Computed values

At the transition-state theory on r²SCAN+rVV10 level, the reaction Hf(NMe2)4 → C8H23HfN4* + H* (by C-H scission; Hf(NMe2)4 = tetrakis(dimethylamido)hafnium) at a full inhibitor layer of butanoic acid (bound by nPrCOOH → C4H7O2* + ½ H2; 6.1 per nm²) on Cu(111) (clean surface) (1.48 nm² surface unit cell, gas-phase pressure of 10 Pa) (remark: not checked against measurements; a surface atom is drawn up, over an unknown barrier; from a constrained structure, not a true saddle; with estimated vibrations) shows a log10(A / s⁻¹) for the reaction from the adsorbed state at 250 °C of 9.9 and a log10(k/s⁻¹) from the adsorbed state at 250 °C of -28.5.
At the transition-state theory on r²SCAN+rVV10 level, the reaction Ru(EtCp)2 → Ru(EtCp)* + EtCp* (Ru(EtCp)2 = bis(ethylcyclopentadienyl)ruthenium) at a full inhibitor layer of butanethiol (bound by BuSH + OH* → C4H9S* + H2O; 5.5 per nm²) on wurtzite-phase ZnO(0001) hydroxylated to a coverage of 5.6 bridge-bonded OH per nm² (1.44 nm² surface unit cell, gas-phase pressure of 10 Pa) (remark: not checked against measurements; from a constrained structure, not a true saddle; the polar slab has an unscreened field; with estimated vibrations) shows a log10(A / s⁻¹) for the reaction from the adsorbed state at 250 °C of 13.6 and a log10(k/s⁻¹) from the adsorbed state at 250 °C of -81.9.
According to transition-state theory on r²SCAN+rVV10, the reaction [C4H9S]* + Ru(acac)3 → acac* + [C4H9S]Ru(acac)2 (Ru(acac)3 = tris(acetylacetonato)ruthenium) at a full inhibitor layer of butanethiol (bound by BuSH → C4H9S* + ½ H2; 5.7 per nm²), less one molecule per cell, on Ru(0001) (clean surface) (1.57 nm² surface unit cell, gas-phase pressure of 10 Pa) (remark: not checked against measurements; a structure isn't fully relaxed; a surface atom is drawn up, over an unknown barrier; from a constrained structure, not a true saddle; with estimated vibrations) has a log10(A / s⁻¹) for the reaction from the adsorbed state at 250 °C of 8.6 and a log10(k/s⁻¹) from the adsorbed state at 250 °C of -51.9.
At the transition-state theory on r²SCAN+rVV10 level, the reaction Hf(NMe2)4 → Hf(NMe2)3* + NMe2* (Hf(NMe2)4 = tetrakis(dimethylamido)hafnium) at a full inhibitor layer of imidazole (bound by imidazole → C3H3N2* + ½ H2; 6.1 per nm²) on bare W(110) (1.48 nm² cell, gas at 10 Pa) (remark: not checked against measurements; from a constrained structure, not a true saddle; with estimated vibrations) shows a log10(A / s⁻¹) for the reaction from the adsorbed state at 250 °C of 8.2 and a log10(k/s⁻¹) from the adsorbed state at 250 °C of -43.8.